First-principles data

When Mg3Zr2In3 (#47) is calculated with r2SCAN, the elastic stiffness constant C11 is 140 GPa, the elastic stiffness constant C12 is 54.5 GPa, the elastic stiffness constant C13 is 44.6 GPa, the elastic stiffness constant C22 is 136 GPa, the elastic stiffness constant C23 is 37.5 GPa and the elastic stiffness constant C33 is 133 GPa.
We ran r2SCAN+U on MgMnV2O6 (C2/c) and found that its magnetisation μ0M is 0.71 T.
We ran r2SCAN on BaYTl2 (#123) and found that its imaginary part of the dielectric constant due to interband transitions at 3 eV is 9.4 and its imaginary part of the dielectric constant due to interband transitions at 5 eV is 6.5.
When Ra2TcF8 (#12) is calculated with r2SCAN, the average net Bader charge per Ra atom is 1.79 e, the average net Bader charge per Tc atom is 2.43 e and the average net Bader charge per F atom is -0.75 e.
When AgMn3Cr8S16 (#160) is calculated with r2SCAN, the enthalpy of formation is -1.03 eV per atom.
We ran r2SCAN on FeCo4Ga3 (R-3m) and found that its shortest Co–Ga distance is 2.43 Å and its shortest Fe–Co distance is 2.47 Å.
We ran HSE06 on C6H10BF4N3O2 (#4) and found that its theoretical smallest direct band-gap energy Eg,dir is 5.97 eV and its theoretical energy gap including spin-orbit interaction is 5.97 eV.
We ran r2SCAN shifted to the HSE06 gap on TlErMo2O8 (P-3m1) (remark: 4f levels left out) and found that its threshold energy for direct absorption of 1 per micrometer is 5.09 eV, its theoretical absorption onset energy minus bandgap is 0.03 eV, its threshold energy for direct absorption of 10 per micrometer is 5.45 eV, its α_direct at λ = 589 nm is 0.00 per μm and its theoretical maximum power conversion efficiency of a 0.5 μm thick solar cell from direct absorption is 0.0 %.